Q: What does PBEsol against the same mixture give for CrOBr in Pmmn (compare: mixture)?
A: The energy in PBEsol above the mixture of its competing phases is 77 meV per atom.

Task: estimate the DFT code (PBEsol) result for SiC: 4H-SiC with 2 C added and 1 Si removed, structure 8dca1e.
Answer: energy from the start -0.70 eV

Task: estimate the r2SCAN result for HfZrO2 in Cm.
Answer: bulk modulus 216 GPa

Q: What does an estimate of Eu²⁺'s light (r2SCAN+U ΔSCF and a learned potential's force constants) give for CaMgSiO₄ olivine (site: Mg)?
A: The estimated Stokes shift of Eu²⁺ is 0.41 eV and the estimated width of Eu²⁺'s emission band at 300 K is 278 meV.

Task: estimate the r2SCAN+rVV10 result for Rb₃Ag₃As₂ in R-3m.
Answer: calculated band gap 1.53 eV

Task: estimate the VASP (PBEsol with hybrid band edges) result for 575 °C-annealed BAs with a BP content of 10% and beryllium doping of 10^19.78 cm⁻³ (growth conditions: 900 °C, anion share 0.25, 10^−3 bar hydrogen) (remark: in holes, at the solubility limit).
Answer: log10 of the doping limit per cm³ 19.15

Task: estimate the DFT code (PBE) result for the Ti/Si(110) interface with an interlayer of 3 atomic layers of AlP.
Answer: electron barrier 0.940 eV, log10 of the density of mid-gap states 13.43 per eV and cm² and work of separation 2.02 J/m²

Task: estimate the r2SCAN+rVV10 result for Ba₃Al₂Si₂H₂ in R-3m.
Answer: volume 25.0 Å³/atom

Task: estimate the r2SCAN result for SrLuY₃Si₄ in Pmmn.
Answer: calculated band gap 0.00 eV

Q: What does r2SCAN+rVV10 give for PbCuI₃ in P-3m1?
A: The volume is 35.3 Å³/atom.

Q: What does r2SCAN give for Rb₃GdV₂O₈ in P-3m1?
A: The volume is 17.7 Å³/atom.

Task: estimate the r2SCAN result for LiNb2CS2 in P-3m1.
Answer: net magnetic moment 0.00 μB/atom